CN5Nb2Zr4 (Pm), -1% biaxial strain in the (100) plane; SevenNet-l3i5 (machine-learned potential); strain energy per atom: 3.167 meV atom⁻¹; average of the two in-plane principal stresses (tension taken as positive): -4.288 GPa
YAlGaN3 (P3m1); DFT (LDA); electron effective mass: 0.38 m_0
Sr2SnTiO6 (Fm-3m), +2.4% uniaxial strain along [110]; rigid-ion Morse (force field); strain energy per atom: 5.281 meV atom⁻¹; applied uniaxial stress (σ > 0 for tension): 5.478 GPa
Si2WZr (Pmmm), at 9 GPa; DFT-PBE; DOS near EF (about ±0.2 eV): 0.543 states/eV per atom; avg. Fermi velocity vF: 5.535 10⁵ m/s